First-principles data

| Formula | System | Theory | Remark | BE(O 1s) relative to E_vac of the surface prior to adsorption (single-line experimental calibration) [eV] | O 1s relative binding energy (substrate line set to zero) [eV] | Final-state contribution to the O 1s core-level shift relative to the substrate peak [eV] |
|---|---|---|---|---|---|---|
| OH-terminated α-cristobalite SiO2(101) bearing 4.9 single Si–OH groups per square nanometer | O atom (in C9H17N2O3Zr; bonded to 2 O) of the adsorbed product of the step O-Zr(C5H5)(NMe2)2* + O3 → O-Zr(C5H5)(NMe2)(NMeCH2-OOOH)* (earlier: ZrCp(NMe2)3 binds at O-H and loses NMe2 as HNMe2), θ = 0.61 nm⁻² | r2SCAN ΔSCF on r2SCAN+rVV10 geometries | its lab check passed, but had no case like this; the product may have lower forms; less sure, as electrons probably drifted into a level that the hole pulls down | 540.40 | 2.43 | -0.68 |